Computed values

Calculations on Nb on Co's site in Co [Fm-3m] with RPBE yield a local magnetic moment on the solute atom of -0.5 μB and a defect-induced change in total magnetic moment of -4.7 μB.
Calculations on an yttrium substitutional (Y(Fe)) in ferrite (Fe) with PBEsol yield a local magnetic moment on the solute atom of -0.1 μB and a defect-induced change in total magnetic moment of -3.4 μB.